Relaxed structures from a DFT study of an ordered monolayer of the phosphonic acid C7H9O3P (R-PO(OH)2 → RPO3H* + ½ H2, R = benzyl) on bare Al(111)

They can include metastable forms, forms that only their symmetry keeps from distorting, and reference structures, such as a clean host or a free molecule. Many lattices were held, and may come from another functional. Learned potentials proposed many of the starting structures, and made any amorphous part.

A slab (24 Al, 14 C, 16 H, 6 O and 2 P atoms), relaxed in rev-vdW-DF2 with the first 12 atoms held:
62
Lattice="-8.4608 0 0 0 -4.8848 0 0 0 36" pbc="T T F"
Al -5.641 -3.257 1
Al -2.82 -3.257 1
Al 0 -3.257 1
Al -7.051 -0.814 1
Al -4.23 -0.814 1
Al -1.41 -0.814 1
Al -7.051 -4.071 3.303
Al -4.23 -4.071 3.303
Al -1.41 -4.071 3.303
Al -5.641 -1.628 3.303
Al -2.82 -1.628 3.303
Al 0 -1.628 3.303
Al -7.092 -2.406 5.638
Al -4.227 -2.393 5.623
Al -5.637 -0.007 5.62
Al -2.817 -0.013 5.645
Al -0.006 -4.849 5.71
Al -1.371 -2.408 5.658
Al -5.644 -3.245 7.844
Al -2.804 -3.256 7.889
Al -7.039 -0.765 8.082
Al -4.226 -0.844 8.176
Al -1.438 -0.777 8.204
Al -8.457 -3.219 8.322
O -7.167 -0.706 10.016
O -4.267 -1.098 10.052
O -1.249 -0.792 10.233
O -8.357 -2.937 10.283
P -8.369 -1.45 10.689
H -6.283 -4.491 10.773
H -2.208 -4.693 10.96
O -5.49 -4.072 11.271
P -4.29 -0.21 11.278
O -3.007 -4.2 11.395
H -1.347 -3.239 12.376
C -8.047 -1.117 12.443
H -5.189 -2.01 12.492
H -6.949 -1.179 12.513
H -8.274 -0.039 12.554
H -3.463 -1.88 12.7
C -4.391 -1.28 12.726
C -1.038 -2.982 13.387
H -5.952 -3.96 13.546
C -0.176 -1.904 13.584
C -4.575 -0.659 14.096
H -2.175 -4.572 14.295
C -5.407 -4.445 14.359
C -1.509 -3.727 14.47
C -8.28 -1.559 14.897
H -3.252 -2.107 14.991
H -7.614 -0.711 15.071
C -3.904 -1.252 15.175
C -5.555 -3.961 15.661
C -1.14 -3.389 15.772
H -6.204 -3.101 15.838
C -0.305 -2.289 15.982
C -4.056 -0.775 16.476
H -1.512 -3.978 16.615
C -4.885 -4.565 16.725
H -0.015 -2.001 16.997
H -3.522 -1.267 17.294
H -5.005 -4.178 17.741

A slab (24 Al, 14 C, 16 H, 6 O and 2 P atoms), relaxed in rev-vdW-DF2 with the first 12 atoms held:
62
Lattice="-8.4608 0 0 0 -4.8848 0 0 0 36" pbc="T T F"
Al -5.641 -3.257 1
Al -2.82 -3.257 1
Al 0 -3.257 1
Al -7.051 -0.814 1
Al -4.23 -0.814 1
Al -1.41 -0.814 1
Al -7.051 -4.071 3.303
Al -4.23 -4.071 3.303
Al -1.41 -4.071 3.303
Al -5.641 -1.628 3.303
Al -2.82 -1.628 3.303
Al 0 -1.628 3.303
Al -8.412 -4.845 5.649
Al -4.25 -2.41 5.621
Al -1.367 -2.446 5.631
Al -2.85 -0.012 5.603
Al -7.08 -2.406 5.666
Al -5.65 -0.027 5.7
Al -2.829 -3.26 7.843
Al -5.694 -3.213 7.911
Al -1.324 -0.791 7.871
Al -4.148 -0.835 8.221
Al -0.039 -3.22 8.393
Al -7.024 -0.76 8.559
O -4.117 -0.89 10.107
O -0.38 -3.241 10.177
O -6.649 -0.641 10.412
H -2.452 -0.897 10.772
O -1.512 -1.132 11.009
P -5.265 -0.33 11.004
O -5.081 -3.655 11.093
H -4.064 -3.422 11.204
P -1.284 -2.689 11.298
O -2.605 -3.389 11.513
H -7.853 -2.021 12.47
H -5.606 -2.027 12.609
H -3.968 -1.396 12.623
C -5.032 -1.089 12.633
H -8.203 -3.737 12.733
C -0.2 -2.731 12.737
H -1.928 -0.67 13.516
H -3.819 -3.666 13.561
C -5.3 -0.327 13.907
C -0.776 -2.416 14.095
C -4.551 -4.079 14.261
C -1.622 -1.325 14.339
H -6.747 -1.77 14.605
C -6.18 -0.872 14.851
H -8.174 -4.053 15
C -0.37 -3.201 15.181
C -4.682 -3.518 15.532
C -2.043 -1.039 15.641
H -4.082 -2.645 15.794
H -2.699 -0.187 15.816
C -6.294 -0.325 16.13
C -5.544 -4.085 16.474
C -0.772 -2.905 16.483
C -1.614 -1.818 16.717
H -6.975 -0.788 16.849
H -0.431 -3.536 17.309
H -5.629 -3.647 17.472
H -1.944 -1.579 17.732

A slab (24 Al, 14 C, 16 H, 6 O and 2 P atoms), relaxed in rev-vdW-DF2 with the first 12 atoms held:
62
Lattice="-8.4608 0 0 0 -4.8848 0 0 0 36" pbc="T T F"
Al -5.641 -3.257 1
Al -2.82 -3.257 1
Al 0 -3.257 1
Al -7.051 -0.814 1
Al -4.23 -0.814 1
Al -1.41 -0.814 1
Al -7.051 -4.071 3.303
Al -4.23 -4.071 3.303
Al -1.41 -4.071 3.303
Al -5.641 -1.628 3.303
Al -2.82 -1.628 3.303
Al 0 -1.628 3.303
Al -2.818 -4.854 5.626
Al -5.639 -4.848 5.597
Al -0.003 -4.846 5.644
Al -7.06 -2.456 5.657
Al -4.222 -2.466 5.681
Al -1.41 -2.472 5.667
Al -7.053 -0.756 7.883
Al -4.222 -0.75 7.868
Al -1.411 -0.823 7.924
Al -5.65 -3.168 8.183
Al -2.79 -3.26 8.389
Al -8.457 -3.246 8.368
O -5.49 -2.883 10.017
O -8.395 -3.376 10.171
O -3.014 -3.443 10.293
P -4.436 -3.542 10.923
H -1.981 -4.654 11.017
O -4.764 -0.18 11.069
H -5.812 -0.306 11.241
P -8.366 -4.273 11.425
O -1.226 -0.299 11.402
O -7.193 -0.327 11.578
H -3.87 -1.816 12.43
C -4.494 -2.717 12.531
H -5.538 -2.351 12.584
H -7.83 -2.276 12.562
H -1.073 -2.669 12.682
C -0.06 -3.105 12.794
H -5.665 -0.118 13.554
C -4.164 -3.463 13.801
H -1.19 -0.423 14.003
C -4.896 -4.588 14.21
C -8.302 -3.634 14.187
H -2.677 -2.016 14.39
C -0.512 -4.765 14.668
C -3.235 -2.907 14.689
H -6.932 -2.052 14.693
C -7.453 -2.94 15.059
C -4.701 -0.247 15.479
H -5.284 -1.115 15.791
C -3.057 -3.439 15.966
C -0.35 -0.293 15.99
C -3.791 -4.555 16.365
C -7.294 -3.346 16.383
H -0.889 -1.171 16.351
H -2.332 -2.986 16.647
C -7.974 -4.469 16.855
H -6.628 -2.786 17.047
H -3.65 -0.095 17.362
H -7.85 -4.796 17.89

A slab (24 Al, 14 C, 16 H, 6 O and 2 P atoms), relaxed in rev-vdW-DF2 with the first 12 atoms held:
62
Lattice="-8.4608 0 0 0 -4.8848 0 0 0 36" pbc="T T F"
Al -5.641 -3.257 1
Al -2.82 -3.257 1
Al 0 -3.257 1
Al -7.051 -0.814 1
Al -4.23 -0.814 1
Al -1.41 -0.814 1
Al -7.051 -4.071 3.303
Al -4.23 -4.071 3.303
Al -1.41 -4.071 3.303
Al -5.641 -1.628 3.303
Al -2.82 -1.628 3.303
Al 0 -1.628 3.303
Al -8.427 -4.843 5.629
Al -5.681 -4.845 5.639
Al -2.819 -4.84 5.618
Al -4.236 -2.463 5.636
Al -1.408 -2.466 5.634
Al -7.05 -2.415 5.727
Al -4.242 -0.791 7.841
Al -1.396 -0.819 7.814
Al -2.839 -3.282 8.185
Al -7.048 -0.731 8.187
Al -8.455 -3.207 8.251
Al -5.616 -3.199 8.289
O -2.745 -3.605 10.053
O -0.239 -3.139 10.189
O -7.042 -0.855 10.153
O -5.529 -2.938 10.255
H -0.232 -0.691 10.69
H -4.817 -4.734 10.919
P -1.46 -3.779 10.873
P -6.034 -1.683 10.984
O -1.114 -0.434 11.102
O -4.834 -0.714 11.41
H -7.249 -3.18 12.318
H -2.925 -2.847 12.434
C -1.849 -3.089 12.51
C -6.85 -2.172 12.527
H -1.341 -2.118 12.558
H -7.719 -1.495 12.589
H -3.052 -0.546 13.303
H -4.927 -3.915 13.501
C -1.597 -3.893 13.758
C -6.129 -2.147 13.85
C -2.339 -0.163 14.041
C -5.22 -3.145 14.222
H -0.152 -2.499 14.547
H -7.228 -0.415 14.53
C -0.715 -3.412 14.733
C -6.515 -1.198 14.806
C -2.21 -0.799 15.275
C -4.744 -3.21 15.534
H -2.805 -1.686 15.482
H -4.052 -4.005 15.814
C -0.59 -4.042 15.973
C -6.05 -1.268 16.119
C -1.343 -0.297 16.25
C -5.172 -2.286 16.49
H -8.365 -3.626 16.718
H -6.384 -0.528 16.849
H -1.255 -0.802 17.215
H -4.81 -2.357 17.519

A slab (24 Al, 14 C, 16 H, 6 O and 2 P atoms), relaxed in rev-vdW-DF2 with the first 12 atoms held:
62
Lattice="-1.4101 7.3272 0 -5.6405 0 0 0 0 36" pbc="T T F"
Al -5.641 1.628 1
Al -2.82 1.628 1
Al -4.23 4.071 1
Al -1.41 4.071 1
Al -5.641 6.513 1
Al -2.82 6.513 1
Al -4.23 0.814 3.303
Al -1.41 0.814 3.303
Al -5.641 3.257 3.303
Al -2.82 3.257 3.303
Al -4.23 5.699 3.303
Al -1.41 5.699 3.303
Al -2.791 0.023 5.615
Al -0.02 0.001 5.627
Al -1.4 2.406 5.606
Al -5.612 4.843 5.584
Al -2.853 4.897 5.642
Al -4.212 2.437 5.714
Al -1.438 4.002 7.824
Al -5.599 6.499 7.816
Al -5.709 1.606 8.185
Al -2.76 6.459 8.219
Al -2.844 1.552 8.322
Al -4.308 4.088 8.292
O -5.643 1.685 10.081
O -4.251 4.302 10.222
O -2.491 6.148 10.168
O -3.071 1.569 10.302
H -2.152 2.962 10.82
H -6.783 6.69 10.862
P -4.451 1.318 10.97
P -3.073 4.947 10.958
O -1.922 3.871 11.19
O -5.991 7.11 11.347
H -5.246 3.094 12.258
C -4.534 2.287 12.508
H -4.598 5.85 12.506
H -3.547 2.75 12.645
C -3.521 5.633 12.579
H -3.026 6.621 12.56
H -1.325 1.203 13.213
H -1.177 4.367 13.421
C -4.92 1.589 13.782
C -3.194 4.978 13.9
C -0.566 1.085 13.995
C -1.936 4.44 14.203
H -3.004 1.949 14.685
H -5.12 5.512 14.715
C -3.989 1.504 14.821
C -4.145 5.065 14.927
C -0.892 0.475 15.206
H -1.891 0.073 15.358
C -1.645 3.997 15.496
H -6.311 3.55 15.703
C -4.317 0.909 16.04
C -5.591 0.378 16.232
C -3.847 4.647 16.224
C -2.593 4.109 16.514
H -3.574 0.872 16.842
H -4.603 4.743 17.008
H -1.63 7.222 17.175
H -2.357 3.765 17.524

A slab (28 Al, 14 C, 16 H, 6 O and 2 P atoms), relaxed in rev-vdW-DF2 with the first 14 atoms held:
66
Lattice="-9.8709 -2.4424 0 0 -4.8848 0 0 0 36" pbc="T T F"
Al -7.051 -5.699 1
Al -4.23 -5.699 1
Al -8.461 -3.257 1
Al -5.641 -3.257 1
Al -2.82 -3.257 1
Al 0 -3.257 1
Al -1.41 -0.814 1
Al -8.461 -6.513 3.303
Al -7.051 -4.071 3.303
Al -4.23 -4.071 3.303
Al -1.41 -4.071 3.303
Al -5.641 -1.628 3.303
Al -2.82 -1.628 3.303
Al 0 -1.628 3.303
Al -8.47 -4.923 5.642
Al -5.693 -4.861 5.627
Al -2.803 -4.918 5.571
Al -4.256 -2.47 5.575
Al -7.051 -2.422 5.632
Al -1.363 -2.414 5.649
Al -0.029 -4.865 5.651
Al -4.25 -5.754 7.817
Al -2.789 -3.348 7.818
Al -8.506 -3.266 7.89
Al -5.61 -3.251 8.082
Al -7.079 -5.719 8.267
Al -0.016 -3.329 8.277
Al -1.516 -0.88 8.391
O -5.409 -3.461 9.956
O -0.064 -3.185 10.173
O -6.995 -5.475 10.252
O -1.626 -1.14 10.375
P -6.335 -4.236 10.897
H -2.118 -4.383 11.034
P -1.102 -2.445 11.022
H -7.378 -2.307 10.986
O -2.327 -3.438 11.291
O -7.429 -3.197 11.441
H -5.094 -5.837 12.116
C -5.38 -4.792 12.337
H -4.454 -4.194 12.315
H -9.272 -4.015 12.381
C -0.337 -2.104 12.616
H -0.052 -3.105 12.994
H -7.376 -6.363 13.414
H -2.97 -2.439 13.397
C -6.064 -4.663 13.673
C -1.125 -1.356 13.662
C -2.461 -1.656 13.964
C -7.068 -5.55 14.08
H -4.873 -2.968 14.245
H -9.294 -2.6 14.205
C -0.475 -0.369 14.417
C -5.662 -3.654 14.556
C -3.125 -0.981 14.99
H -4.167 -1.215 15.217
C -7.642 -5.428 15.347
C -1.143 -4.571 15.436
H -8.398 -6.144 15.669
C -2.472 -4.877 15.726
C -6.229 -3.534 15.823
H -0.633 -3.788 16.003
C -7.225 -4.425 16.224
H -3.003 -4.338 16.515
H -5.893 -2.742 16.497
H -7.675 -4.343 17.216

A slab (28 Al, 14 C, 16 H, 6 O and 2 P atoms), relaxed in rev-vdW-DF2 with the first 14 atoms held:
66
Lattice="-9.8709 -2.4424 0 0 -4.8848 0 0 0 36" pbc="T T F"
Al -7.051 -5.699 1
Al -4.23 -5.699 1
Al -8.461 -3.257 1
Al -5.641 -3.257 1
Al -2.82 -3.257 1
Al 0 -3.257 1
Al -1.41 -0.814 1
Al -8.461 -6.513 3.303
Al -7.051 -4.071 3.303
Al -4.23 -4.071 3.303
Al -1.41 -4.071 3.303
Al -5.641 -1.628 3.303
Al -2.82 -1.628 3.303
Al 0 -1.628 3.303
Al -8.421 -4.852 5.635
Al -5.653 -4.924 5.645
Al -2.884 -4.862 5.597
Al -9.848 -2.465 5.566
Al -1.444 -2.474 5.569
Al -7.073 -2.421 5.644
Al -4.224 -2.421 5.675
Al -9.834 -5.756 7.815
Al -1.439 -0.839 7.773
Al -5.649 -3.302 7.9
Al -8.541 -3.274 8.249
Al -2.75 -3.307 8.183
Al -7.047 -5.74 8.299
Al -4.249 -5.744 8.298
O -8.651 -3.497 10.147
O -2.488 -3.122 10.127
O -7.078 -5.538 10.248
O -4.179 -1.176 10.211
H -2.06 -4.768 10.726
P -2.995 -1.872 10.895
P -7.683 -4.328 10.995
H -6.571 -2.453 11.064
O -1.832 -0.798 11.069
O -6.545 -3.332 11.532
H -9.379 -5.541 12.002
H -4.209 -3.224 12.344
H -5.263 -5.413 12.439
C -8.478 -5.068 12.443
C -3.387 -2.51 12.532
H -0.243 -0.429 12.542
H -7.823 -5.899 12.753
H -2.515 -3.117 12.834
C -4.775 -5.474 13.416
C -9.708 -3.127 13.522
C -8.836 -4.218 13.635
C -3.757 -1.532 13.613
H -5.89 -3.829 14.249
C -5.128 -4.588 14.434
H -0.909 -4.009 14.551
C -0.219 -4.85 14.653
C -8.355 -4.567 14.904
C -3.112 -1.576 14.854
H -7.693 -5.43 15.009
H -2.308 -2.298 15.019
C -4.494 -4.654 15.677
C -3.484 -5.595 15.884
C -9.603 -2.758 15.914
C -8.731 -3.841 16.035
H -4.776 -3.959 16.471
H -0.032 -4.629 16.796
H -2.97 -0.764 16.847
H -8.346 -4.131 17.016

A slab (28 Al, 14 C, 16 H, 6 O and 2 P atoms), relaxed in rev-vdW-DF2 with the first 14 atoms held:
66
Lattice="-9.8709 -2.4424 0 0 -4.8848 0 0 0 36" pbc="T T F"
Al -7.051 -5.699 1
Al -4.23 -5.699 1
Al -8.461 -3.257 1
Al -5.641 -3.257 1
Al -2.82 -3.257 1
Al 0 -3.257 1
Al -1.41 -0.814 1
Al -8.461 -6.513 3.303
Al -7.051 -4.071 3.303
Al -4.23 -4.071 3.303
Al -1.41 -4.071 3.303
Al -5.641 -1.628 3.303
Al -2.82 -1.628 3.303
Al 0 -1.628 3.303
Al -9.855 -7.301 5.65
Al -2.86 -4.902 5.565
Al -1.36 -2.462 5.589
Al -4.285 -2.421 5.58
Al -8.451 -4.916 5.655
Al -7.045 -2.424 5.669
Al -5.677 -4.866 5.756
Al -2.824 -3.267 7.779
Al -1.418 -0.792 7.855
Al -8.563 -3.257 7.989
Al -4.172 -5.747 8.061
Al -5.671 -3.241 8.139
Al -7.244 -5.761 8.318
Al -0.145 -3.228 8.521
O -4.267 -5.708 9.991
O -5.515 -3.503 10.012
O -6.831 -5.668 10.17
O -0.425 -3.057 10.414
H -0.808 -0.359 10.444
P -5.522 -4.947 10.562
H -3.418 -1.912 10.731
O -2.829 -2.575 11.26
O -1.037 -0.73 11.344
P -1.294 -2.292 11.404
H -7.028 -2.858 11.778
C -5.275 -4.937 12.343
H -4.341 -4.355 12.47
H -5.054 -5.978 12.637
C -7.159 -3.284 12.778
H -9.633 -4.947 13.137
H -0.907 -3.861 13.094
C -0.837 -2.759 13.071
H -2.646 -5.503 13.19
C -6.372 -4.363 13.203
H -8.703 -6.78 13.283
C -8.114 -2.738 13.635
C -2.451 -1.078 14.159
C -1.573 -2.163 14.252
C -6.579 -4.891 14.486
H -5.992 -5.753 14.814
C -8.302 -3.252 14.918
H -3.752 -4.595 15.204
C -3.077 -5.449 15.298
C -7.535 -4.339 15.34
C -1.329 -2.717 15.517
H -0.648 -3.568 15.607
H -9.055 -2.823 15.584
H -7.686 -4.768 16.335
C -2.83 -1.126 16.55
C -1.948 -2.205 16.656
H -3.318 -5.607 17.44
H -1.748 -2.659 17.63

A slab (28 Al, 14 C, 16 H, 6 O and 2 P atoms), relaxed in rev-vdW-DF2 with the first 14 atoms held:
66
Lattice="-5.6405 -4.8848 0 1.4101 -7.3272 0 0 0 36" pbc="T T F"
Al -4.23 -10.584 1
Al -2.82 -8.141 1
Al 0 -8.141 1
Al -4.23 -5.699 1
Al -1.41 -5.699 1
Al -2.82 -3.257 1
Al 0 -3.257 1
Al -4.23 -8.956 3.303
Al -1.41 -8.956 3.303
Al -2.82 -6.513 3.303
Al 0 -6.513 3.303
Al -4.23 -4.071 3.303
Al -1.41 -4.071 3.303
Al 0 -1.628 3.303
Al -2.872 -9.775 5.614
Al -1.411 -7.318 5.606
Al -5.604 -4.866 5.647
Al -2.825 -4.949 5.624
Al -1.391 -2.474 5.587
Al -4.272 -7.336 5.653
Al -0.014 -4.903 5.74
Al 0.009 -8.165 7.841
Al -2.847 -3.282 7.792
Al -2.828 -8.189 7.94
Al -4.213 -5.764 8.197
Al -1.415 -5.793 8.175
Al -0.008 -3.278 8.214
Al -4.185 -10.593 8.405
O -1.425 -5.581 10.049
O -4.269 -5.694 10.093
O -0.203 -3.326 10.156
O -4.145 -10.839 10.329
H -2.897 -3.114 10.354
H -0.792 -1.786 10.738
P -5.26 -4.892 10.944
P -1.153 -4.323 10.869
O -0.969 -0.855 11.07
O -2.482 -3.49 11.184
H -3.178 -6.83 11.71
H -0.527 -5.938 12.416
H 0.559 -4.531 12.435
C -0.503 -4.837 12.474
C -4.721 -4.692 12.66
H -3.925 -3.934 12.676
C -3.485 -6.94 12.752
H -2.496 -8.841 12.962
H -4.177 -11.589 13.191
H -1.501 -2.331 13.226
C -4.276 -5.955 13.368
C -3.105 -8.082 13.463
C -1.118 -4.39 13.778
C -1.547 -3.08 14.02
H -0.849 -6.35 14.644
C -4.632 -6.123 14.713
C -3.502 -8.256 14.791
C -1.163 -5.318 14.828
H -5.233 -5.353 15.207
H -3.233 -9.167 15.332
C -2.004 -2.713 15.287
C -4.251 -7.261 15.421
H -0.906 -9.008 15.464
C -1.62 -4.952 16.093
C -2.044 -3.642 16.327
H -4.568 -7.388 16.459
H -1.656 -5.695 16.892
H -2.404 -3.348 17.316

A slab (16 Al, 7 C, 8 H, 3 O and 1 P atoms), relaxed in rev-vdW-DF2 with the first 8 atoms held:
35
Lattice="-5.6405 0 0 0 -4.8848 0 0 0 36" pbc="T T F"
Al -2.82 -3.257 1
Al 0 -3.257 1
Al -4.23 -0.814 1
Al -1.41 -0.814 1
Al -4.23 -4.071 3.303
Al -1.41 -4.071 3.303
Al -2.82 -1.628 3.303
Al 0 -1.628 3.303
Al -1.425 -2.454 5.631
Al -5.626 -0.019 5.637
Al -2.856 -4.844 5.664
Al -4.188 -2.399 5.701
Al -5.621 -3.304 7.866
Al -1.453 -0.834 7.877
Al -2.761 -3.292 8.262
Al -4.289 -0.831 8.262
O -2.74 -3.048 10.162
O -4.372 -1.045 10.22
H -4.839 -4.247 10.896
P -3.824 -2.301 10.945
O -5.005 -3.329 11.256
H -2.317 -1.123 12.303
C -3.219 -1.714 12.542
H -0.988 -3.271 12.749
H -3.973 -1 12.92
C -1.722 -3.491 13.528
C -2.931 -2.786 13.559
H -0.509 -0.141 14.438
C -1.456 -4.481 14.478
C -3.868 -3.092 14.554
H -4.816 -2.546 14.591
C -2.394 -4.783 15.467
C -3.603 -4.082 15.503
H -2.19 -0.682 16.201
H -4.345 -4.306 16.274

A slab (16 Al, 7 C, 8 H, 3 O and 1 P atoms), relaxed in rev-vdW-DF2 with the first 8 atoms held:
35
Lattice="-5.6405 0 0 0 -4.8848 0 0 0 36" pbc="T T F"
Al -2.82 -3.257 1
Al 0 -3.257 1
Al -4.23 -0.814 1
Al -1.41 -0.814 1
Al -4.23 -4.071 3.303
Al -1.41 -4.071 3.303
Al -2.82 -1.628 3.303
Al 0 -1.628 3.303
Al -4.213 -2.455 5.638
Al -0.014 -0.018 5.638
Al -2.782 -4.839 5.709
Al -1.448 -2.406 5.654
Al -0.028 -3.273 7.853
Al -4.2 -0.854 7.896
Al -1.371 -0.856 8.198
Al -2.887 -3.258 8.332
O -1.282 -0.69 10.096
O -2.828 -3.493 10.251
P -1.905 -4.48 10.964
H -0.079 -3.015 10.954
C -0.542 -3.61 11.767
H -5.436 -4.385 12.018
O -2.808 -0.298 12.091
H -2.382 -1.112 12.46
H -4.593 -1.674 12.601
C -0.79 -2.731 12.973
C -5.441 -1.781 13.281
H -2.683 -3.561 13.626
C -1.898 -2.832 13.832
C -5.541 -0.97 14.41
H -4.762 -0.229 14.613
C -1.998 -2.015 14.966
C -1.002 -1.086 15.263
H -2.873 -2.11 15.615
H -1.088 -0.444 16.143

A slab (16 Al, 7 C, 8 H, 3 O and 1 P atoms), relaxed in rev-vdW-DF2 with the first 8 atoms held:
35
Lattice="2.8203 4.8848 0 -2.8203 4.8848 0 0 0 36" pbc="T T F"
Al 0 1.628 1
Al -1.41 4.071 1
Al 1.41 4.071 1
Al 0 6.513 1
Al 0 3.257 3.303
Al -1.41 5.699 3.303
Al 1.41 5.699 3.303
Al 0 8.141 3.303
Al -1.401 2.441 5.648
Al 1.386 2.452 5.676
Al 0 4.872 5.651
Al 2.788 4.902 5.719
Al -1.368 4.046 7.942
Al 0.026 6.485 7.904
Al 1.43 4.019 8.348
Al 0.021 1.633 8.387
O 1.559 4.119 10.244
O -0.109 1.52 10.299
H -0.407 6.059 10.865
P 1.862 5.38 11.063
C 0.327 6.095 11.695
H 0.5 7.163 11.904
H 0.105 3.379 12.138
H -2.086 4.851 12.414
O 2.574 4.983 12.428
C -0.161 5.382 12.935
C -0.211 3.975 13.002
H -0.546 7.219 14.006
C -0.564 6.126 14.055
H -0.657 2.244 14.208
C -0.638 3.337 14.171
C -1.003 5.485 15.214
C -1.037 4.089 15.278
H -1.326 6.082 16.071
H -1.38 3.588 16.186

A slab (16 Al, 7 C, 8 H, 3 O and 1 P atoms), relaxed in rev-vdW-DF2 with the first 8 atoms held:
35
Lattice="-5.6405 0 0 0 -4.8848 0 0 0 36" pbc="T T F"
Al -2.82 -3.257 1
Al 0 -3.257 1
Al -4.23 -0.814 1
Al -1.41 -0.814 1
Al -4.23 -4.071 3.303
Al -1.41 -4.071 3.303
Al -2.82 -1.628 3.303
Al 0 -1.628 3.303
Al -1.425 -2.455 5.639
Al -5.626 -0.011 5.648
Al -2.855 -4.843 5.671
Al -4.192 -2.403 5.701
Al -5.62 -3.277 7.893
Al -1.446 -0.824 7.88
Al -4.256 -0.8 8.165
Al -2.756 -3.265 8.359
O -4.338 -0.987 10.04
O -2.81 -3.069 10.338
P -3.475 -1.831 10.983
H -2.434 -4.828 11.243
O -2.35 -0.87 11.598
H -5.379 -2.911 11.775
C -4.582 -2.355 12.305
H -5.047 -1.417 12.659
H -0.194 -4.376 13.539
C -4.054 -3.158 13.468
H -2.187 -2.085 13.7
C -4.864 -4.169 14.004
C -2.827 -2.882 14.089
C -4.465 -0.007 15.129
C -2.428 -3.603 15.218
H -5.107 -0.799 15.524
C -3.241 -4.611 15.74
H -1.468 -3.377 15.689
H -2.921 -0.295 16.616
